According to HSE06, the (110) surface of Sc4RhPd3 in P4/mmm (6.8 Å film) (remark: doubtful: it includes the strain energy of another functional's geometry) has a surface energy of 1.32 J/m².
At the PBEsol level, the (10-10) surface of BaNiGa2 in R-3m, rhombohedral (d_slab = 7.2 Å) shows a density of states within about 0.2 eV of the Fermi level of 0.866 states/eV per atom.
According to r2SCAN, palladium substituting for gold (next to 10 Au and 2 Ni) in NiAu7 in Fm-3m, cubic (1 of 28 replaced) has a substitution energy of -0.33 eV.
According to PBEsol, the (100) surface of La5P4S in I4/mmm, tetragonal (d_slab = 8.4 Å) (remark: doubtful) has a density of states within about 0.2 eV of the Fermi level of 0.347 states/eV per atom.
According to r2SCAN+D3(BJ), chlorine substituting for sulfur (site 3 of 5) in a sheet of Hf3Ti2S10 (1 of 20 replaced) has a work function of 5.48 eV.
According to vdW-DF, a neutral H vacancy (site 2 of 2) in Li3RhH4 in Cmcm (48-atom cell, from the pure elements) (remark: doubtful: it includes the strain energy of another functional's geometry) has a formation energy of 1.46 eV.
According to PBEsol, the (100) surface of Rb2NaMnF6 in I4/mmm, tetragonal (d_slab = 11.7 Å) has a calculated band gap of 0.55 eV.
At the MS-PBEl level, a neutral strontium-on-barium antisite in BaSrPd2Zn2 in P-3m1, trigonal (supercell of 24 atoms) shows a density of states within about 0.4 eV of the Fermi level of 0.410 states/eV per atom.
At the BEEF-vdW level, the (11-20) surface of PtSbSe in P3m1 (11.7 Å film) shows a density of states within about 0.2 eV of the Fermi level of 0.275 states/eV per atom.
According to HSE06, the neutral silicon vacancy (site 8 of 8) in SiGe in R3m, rhombohedral (supercell of 48 atoms) has a calculated gap between filled and empty levels of 0.000 eV.
According to PET-OMat-S (machine-learned potential), BeZnCd8S4Te6 in Pm, monoclinic has a shear modulus (Hill average) of 16.27 GPa, a Young's modulus (Hill average) of 43.22 GPa, a highest zone-centre vibration of the computed cell of 539.8 cm⁻¹, an energy of mixing from BeCd4S2Te3 and ZnCd4S2Te3 in the R3m structure of -1.432 meV/atom, a Poisson's ratio (Hill average) of 0.328 and a longitudinal speed of sound in a polycrystal of 3.508 km/s.
At the HSE06 level, the (001) surface of potassium tetrachloroferrate(III) in P21/c, monoclinic (d_slab = 4.9 Å) shows a calculated band gap of 3.90 eV.
At the HSE06 level, a neutral native zirconium interstitial in Zr8C4O in P-4m2, tetragonal (supercell of 26 atoms) shows a density of states within about 0.4 eV of the Fermi level of 0.422 states/eV per atom.
At the PET-OMat-S (machine-learned potential) level, the (001) surface of marcasite-type NiSe2 in Pnnm (3.6 Å film) shows a surface energy of 0.37 J/m².
At the HSE06 level, sulfur substituting for oxygen in Ca3SiO in Imma, orthorhombic (dopant: S, 25%) shows a lattice constant a of 6.879 Å, a lattice constant b of 9.691 Å, a lattice constant c of 6.811 Å, a mean distance from the doped site to its 6 nearest neighbours of 2.646 Å and a change in volume per atom of 9.021 %.
At the PBEsol+DMFT level, gallium substituting for manganese in CaMnF6 in Fm-3m, cubic (1 of 4 replaced) shows a largest lasting moment of a d shell in the paramagnet of 2.944 μB and a largest instantaneous moment of a d shell of 3.114 μB.
According to r2SCAN+SOC, indium substituting for silicon in Ag2CuSiS4 in I-4, tetragonal (1 of 4 replaced) (remark: doubtful: it includes the strain energy of another functional's geometry) has a substitution energy of 1.17 eV.
At the HSE06 level, the (110) surface of PtHg in P4/mmm (4.2 Å film) shows a calculated band gap of 0.00 eV.
At the PBEsol level, the (10-10) surface of InGeBr3 in R-3, rhombohedral (d_slab = 8.4 Å) shows a calculated smallest direct gap of 2.266 eV.
At the WC level, the (110) surface of WCo2Al in P4/mmm, tetragonal (d_slab = 9.6 Å) shows a density of states within about 0.2 eV of the Fermi level of 0.788 states/eV per atom.
According to vdW-DF, the neutral gallium vacancy (site 2 of 3) in Ga5AlN6 in C222, orthorhombic (supercell of 24 atoms) (remark: doubtful: the moment doesn't fit the electron count, so bands are partly filled on this k-mesh) has a net spin moment of the cell of 0.883 μB and a largest spin moment on one atom of 0.296 μB.
According to r2SCAN50, a neutral Mo-on-Se antisite (next to 3 Mo) in WMo3S4Se4 in Pmm2 (24-atom cell) (remark: doubtful) has a calculated widest gap near the Fermi level of 3.150 eV, a calculated gap between filled and empty levels of 3.150 eV, a net spin moment of the cell of 2 μB and a largest spin moment on one atom of 2.930 μB.
According to PBEsol, cadmium substituting for iron (next to 8 Fe) in triiron aluminide in Fm-3m, cubic (1 of 24 replaced) has a substitution energy of 1.84 eV.
At the LDA level, CaAg2Ga in R-3m shows a density of states within about 0.2 eV of the Fermi level of 0.379 states/eV per atom and a mean Fermi velocity of 8.547 10⁵ m/s.